With HSEsol, we obtain for the (112̄0) facet of NdRbS₂ (space group R3̄m, #166) (4.1 Å film) a calculated energy gap of 3.57 eV.

Calculations on a Mn substitutional on Cu (Mn_Cu) in stannite copper cadmium tin selenide (25% Mn) with PBEsol (remark: doubtful: the moment doesn't fit the electron count, so bands are partly filled on this k-mesh) yield a net spin magnetic moment per cell of 4.311 μB and a highest spin moment of any atom of 3.979 μB.

Calculations on a neutral vacant In site (Va_In) (site 3 of 5) in As₃GaIn₅P₃ (space group Cm, #8) (36-atom cell, from the pure elements) with vdW-DF-C09 (remark: doubtful: it includes the strain energy of another functional's geometry) yield a defect formation enthalpy ΔHf of 3.43 eV.

Calculations on pyrochlore Sc2Si2O7 (space group Fd-3m) with vdW-DF yield an orientationally averaged effective hole mass (harmonic average) of 1.479 m0.

With MS-PBEl, we obtain for a Pb substitutional on Nb (Pb_Nb) in A15 Nb₃Pt (1 in 24) a mean density of states in a window of roughly ±0.4 eV centred on EF of 0.945 states/eV per atom.

Calculations on CaCsIO₆Sr (space group R3, #146) with HSEsol yield a calculated energy gap of 4.25 eV.

With MACE-MPA-0 (machine-learned potential), we obtain for HfNbCSn (space group P-3m1) a C44 of 95.85 GPa, a Poisson's ratio (Hill) of 0.272, a polycrystalline P-wave velocity of 5.440 km/s, a transverse elastic wave velocity in the polycrystal of 3.047 km/s and a θD from the mean sound velocity of 394.5 K.

Calculations on the (112̄0) facet of AgPd (space group P6̄m2, #187) (5.6 Å film) with EAM (force field) yield a surface energy of 1.38 J m-2.

Calculations on the (100) facet of AsBa₂ (space group I4/mmm, #139) (4.9 Å film) with optB88-vdW (remark: doubtful: it includes the strain energy of another functional's geometry) yield a surface energy of 0.31 J m-2.

Calculations on the neutral Pt self-interstitial (Ptᵢ) in BPt₂ (space group Fddd, #70) (24-atom cell, B-rich) with HSE06 (remark: doubtful: it includes the strain energy of another functional's geometry) yield a defect formation enthalpy ΔHf of 2.68 eV.

Calculations on a Li substitutional on Ir (Li_Ir) in A15 IrMo₃ (1 in 8) with r2SCAN yield a unit cell dimension a of 4.957 Å, a mean distance between the dopant and its 12 nearest neighbours of 2.728 Å and a lattice volume change on a per-atom basis of -0.632 %.

Calculations on a neutral vacant Sb site (Va_Sb) (site 3 of 3) in AgSb₃Sn₂ (space group Cc, #9) (36-atom cell, from the pure elements) with optB88-vdW (remark: doubtful: it includes the strain energy of another functional's geometry) yield a defect formation enthalpy ΔHf of 0.02 eV.

Calculations on a neutral vacant Zr site (Va_Zr) (12-fold site) in Co₄Ge₂Si₂Zr₃ (space group Immm, #71) (33-atom cell) with optB88-vdW yield a mean density of states in a window of roughly ±0.4 eV centred on EF of 0.797 states/eV per atom.

Calculations on a (112̄0)-cut slab of CoNi₂Pt₂Si₄ (about 8 Å thick) with LDA yield a work function Φ of 5.01 eV.

With MS-B86bl, we obtain for Pt2Ni (space group I41/amd) a mean density of states in a window of roughly ±0.4 eV centred on EF of 1.200 states/eV per atom, a spin polarisation near the Fermi level of -37.12 % and a highest spin moment of any atom of 0.944 μB.

Calculations on Zr2TaSi2 (space group P4/mbm) with r2SCAN yield a formation energy of -0.88 eV atom⁻¹.

Calculations on neutral Zn on the Te site (Zn_Te) in BeSe₂TeZn₂ (space group P3m1, #156) (24-atom cell) with r2SCAN yield an average outward displacement of the defect's nearest neighbors of 0.082 Å and a maximum host-atom displacement of 0.152 Å.

Calculations on a (112̄0)-cut slab of barium hexafluorotitanate (about 7 Å thick, with Br for the outermost F) with r2SCAN yield a calculated min. direct gap of 2.281 eV.

With r2SCAN, we obtain for a neutral vacant Cs site (Va_Cs) in Cs₂H₆MnNa (space group P3̄m1, #164) (30-atom cell, from the pure elements) a defect formation enthalpy ΔHf of 1.35 eV.

Calculations on Bi₂Cd₈CsP₄Rb (space group C2/m, #12) with PET-OMAD-S (machine-learned potential) yield a formation energy of -0.14 eV atom⁻¹.

Calculations on AuMg₄Pd₅ (space group P4/mmm, #123) with mBEEF yield a mean density of states in a window of roughly ±0.2 eV centred on EF of 0.283 states/eV per atom.

Calculations on neutral Mg on the Cu site (Mg_Cu) in CuMgNiY (space group F4̄3m, #216) (32-atom cell) with SCAN yield a mean density of states in a window of roughly ±0.4 eV centred on EF of 0.653 states/eV per atom.

Calculations on a neutral Zn vacancy (14-fold site) in BaLa2Zn3 (space group P4/mmm) (24-atom cell, from the pure elements) with PBEsol yield a defect formation enthalpy ΔHf of 1.16 eV.

Calculations on barium chromate(V) (space group R3̄m, #166) with PBEsol yield a spin polarisation near the Fermi level of 97.96 % and a highest spin moment of any atom of 0.756 μB.